First-principles data

amorphous mixed oxide of indium, gallium and zinc in the atomic proportions 2:1:3, Zn atom (bonded to 4 O; 3.35 Å from the defect) at interstitial H (charge -1; as H on metal; nearest metals Zn at 1.6 Å, Zn at 1.7 Å, In at 2.9 Å, In at 3.1 Å and Zn at 3.3 Å) by r²SCAN (remark: such values missed their lab check; a learned potential made the glass; usually not the lowest form at this charge) => ⁶⁷Zn NQCC (C_Q) 35.2 MHz, quadrupole asymmetry parameter η 0.36